{"formula": "Fr2MnV2O6Br2", "sg": "Cmm2", "xc": "r²SCAN+U", "mean Mn spin magnetic moment including the spin polarization it induces [μB]": 5}
{"formula": "NiPtTeO6", "sg": "P4_2nm", "xc": "r²SCAN+U", "mean Ni spin magnetic moment including the spin polarization it induces [μB]": 2}
{"formula": "SrMg2VF8", "sg": "Cmmm", "xc": "r²SCAN+U", "mean V spin magnetic moment including the spin polarization it induces [μB]": 3}
{"formula": "K2MnS2", "sg": "Ibam", "xc": "DFT (r2SCAN)", "mean Mn spin magnetic moment including the spin polarization it induces [μB]": 4.81}
{"formula": "La2Cu2O5", "sg": "C2/m", "xc": "DFT (r2SCAN)", "mean Cu spin magnetic moment including the spin polarization it induces [μB]": 0.61}
{"formula": "MgMnO2", "sg": "R-3m", "xc": "DFT (r2SCAN)", "mean Mn spin magnetic moment including the spin polarization it induces [μB]": 4.95}
{"formula": "MoFe2Ni", "sg": "P4/mmm", "xc": "DFT (r2SCAN)", "mean Fe spin magnetic moment including the spin polarization it induces [μB]": 1.09}
{"formula": "Li4Y3VO8", "sg": "C2", "xc": "r²SCAN+U", "mean V spin magnetic moment including the spin polarization it induces [μB]": 2}
{"formula": "double perovskite Sr2YMoO6", "xc": "r²SCAN+U", "mean Mo spin magnetic moment including the spin polarization it induces [μB]": 1}
{"formula": "CrV2O6", "sg": "P4_2/mnm", "xc": "DFT (r2SCAN)", "mean Cr spin magnetic moment including the spin polarization it induces [μB]": 2.77, "mean V spin magnetic moment including the spin polarization it induces [μB]": 0.61}
{"formula": "Li2CoSi2O6", "sg": "Fdd2", "xc": "r²SCAN+U", "mean Co spin magnetic moment including the spin polarization it induces [μB]": 3}
{"formula": "V2AuGa", "sg": "P4/mmm", "xc": "DFT (r2SCAN)", "mean V spin magnetic moment including the spin polarization it induces [μB]": 1.82}
{"formula": "CuPd3O6", "sg": "P1", "xc": "r²SCAN+U", "mean Cu spin magnetic moment including the spin polarization it induces [μB]": 1}
{"formula": "Ba3Rh2O9", "sg": "R-3c", "xc": "DFT (r2SCAN)", "mean Rh spin magnetic moment including the spin polarization it induces [μB]": 2.7}
{"formula": "Zn2CoO4", "sg": "P4_122", "xc": "r²SCAN+U", "mean Co spin magnetic moment including the spin polarization it induces [μB]": 1}
{"formula": "GdClF2", "sg": "Cmcm", "xc": "DFT (r2SCAN)", "mean Gd spin magnetic moment including the spin polarization it induces [μB]": 7}
{"formula": "Cr2RhIr", "sg": "I4/mmm", "xc": "DFT (r2SCAN)", "mean Cr spin magnetic moment including the spin polarization it induces [μB]": 2.56}
{"formula": "NiSe3O9", "sg": "Cc", "xc": "r²SCAN+U", "mean Ni spin magnetic moment including the spin polarization it induces [μB]": 2}
{"formula": "Zn2FeWO6", "sg": "P2_1/c", "xc": "r²SCAN+U", "mean Fe spin magnetic moment including the spin polarization it induces [μB]": 4}
{"formula": "Fe(OH)Cl", "sg": "P2_1/c", "xc": "r²SCAN+U+rVV10", "mean Fe spin magnetic moment including the spin polarization it induces [μB]": 4}
{"formula": "InVO2", "sg": "C2/m", "xc": "DFT (r2SCAN)", "mean V spin magnetic moment including the spin polarization it induces [μB]": 1.83}
{"formula": "Sr2ZrVO6", "sg": "P2_1/c", "xc": "r²SCAN+U", "mean V spin magnetic moment including the spin polarization it induces [μB]": 1}
{"formula": "Y2NiTiO6", "sg": "R3", "xc": "r²SCAN+U", "mean Ni spin magnetic moment including the spin polarization it induces [μB]": 2}
{"formula": "rhombohedral lanthanum ferrite", "xc": "DFT (r2SCAN)", "mean Fe spin magnetic moment including the spin polarization it induces [μB]": 4.7}